According to rev-vdW-DF2, Ti(CH3CH(CH3)OH)(NH2) adsorbed on N/Ti-terminated TiN(100) (remark: some starts fell apart, so it may be short-lived) has a shortest Ti-N distance (adsorbate Ti, surface N) of 1.91 Å, a shortest bond between an Ti atom of the adsorbate and an Ti atom of the surface of 2.75 Å, a shortest N-Ti distance (adsorbate N, surface Ti) of 2.26 Å, a length of the longest C-C bond within the adsorbed species of 1.52 Å, an intra-adsorbate Ti–O bond length of 2.16 Å and an intra-adsorbate C–O bond length of 1.48 Å.